niobia in No. 139 by PBE → theoretical band gap 1.06 eV [measured: Nb2O5 (amorphous): band gap 3.4 eV]
GeSnO3 in No. 38 by GW (G0W0 from PBE) → theoretical band gap 2.29 eV
intermetallic ZrCd2 in No. 227, in the unit cell of ZrZn2 by PBEsol → theoretical band gap 0.00 eV
barium niobium lead oxide Ba2NbPbO6 in No. 123 by LDA → theoretical band gap 0.00 eV